First-principles data

Formula; Space group; Case; Functional; Remark; Result
Al7Ag4; P1; neutral aluminum-on-silver antisite (AlAg) (site 3 of 4), 33-atom host supercell; hybrid DFT (HSE06); -; density of states within about 0.4 eV of the Fermi level 0.266 states/eV per atom
TiAl2; I4/mmm; neutral Ti-on-Al antisite, 27-atom cell, Ti-rich; mBEEF; doubtful: it includes the strain energy of another functional's geometry; formation energy -0.87 eV
Ti2NbSi6; C222; -; DFT-PBEsol; -; lowest optical phonon at the zone centre (negative if imaginary) 128.0 cm⁻¹
VOF; P41212; -; PBEsol+DMFT; -; "largest lasting moment of a d shell in the paramagnet 1.974 μB; largest instantaneous moment of a d shell 2.151 μB"
Pb2MgI6; C2/m; -; rVV10; -; bulk modulus 17 GPa
VRh; P4/mmm; Nb substituting for Rh, 1 in 16; vdW-DF-cx; -; density of states within about 0.4 eV of the Fermi level 1.038 states/eV per atom
NiGaO3; -; (001) film, about 9 Å thick ({0001} on the underlying hexagonal axes), with Sc for the outermost Ga; DFT-PBEsol; -; magnetic moment 0.20 μB per atom
ordered MgS0.8Se0.2; I4/mmm; -; SG4; -; formation energy -1.37 eV per atom
H2HgNBr; Pmma; -; DFT (LDA); doubtful: it includes the strain energy of another functional's geometry; formation energy -0.52 eV per atom
Zn3Y; -; slab model of the (001) surface, t ≈ 10 Å, outermost Zn atoms replaced with Li; DFT (r2SCAN); -; work function 2.49 eV
RhIrFeSc; F-43m; -; BLYP; -; "density of states within about 0.2 eV of the Fermi level 0.701 states/eV per atom; mean Fermi velocity 2.660 10⁵ m/s; spin polarisation near the Fermi level -60.16 %; largest spin moment on one atom 3.135 μB"
RhLaBa2; P4/nmm; -; hybrid DFT (HSE06); doubtful: it includes the strain energy of another functional's geometry; formation energy -0.42 eV per atom